Computed values

compound & system & method & remark & stable charge across the gap of GaN [e] \\
\hline
O replacing N near the interface between an Al₂O₃ overlayer and GaN(0001) & 1.1 Å into the GaN from interface 2 (N-face (0001̄) GaN against Al₂O₃), site bonded to 1 Al + 3 Ga & TASK & one site in one model; shallow levels aren't counted & 1 \\